With DFT (r2SCAN), we obtain for the (0001) facet of TiCo7 (P-6m2, no. 187) a surface formation energy of 2.1 J m⁻².

Calculations on K2GeOS2 (C2/m) with DFT (r2SCAN) yield a mean atomic volume of 26 Å^3/atom.

With hybrid DFT (HSE06), we obtain for Li2CaSiS4 (I-42m, no. 121) a calculated Eg of 3.7 eV.

With hybrid DFT (HSE06), we obtain for MgMo2O5 (Cmcm, no. 63) a calculated Eg of 2.0 eV.

With r2SCAN+rVV10, we obtain for the (110) facet of bismuth oxide (P-421c, no. 114) a surface formation energy of 0.6 J m⁻².

Calculations on the (301) surface of CaNi4In6 (I-42m) (no spin) with DFT (r2SCAN) yield a surface formation energy of 1.2 J m⁻².

Calculations on Li2AgF3 (P-3m1, no. 164) with hybrid DFT (HSE06) yield a calculated Eg of 4.0 eV.

With DFT (r2SCAN), we obtain for CuAg5 (P4/mmm) an enthalpy of formation of 0.0 eV per atom.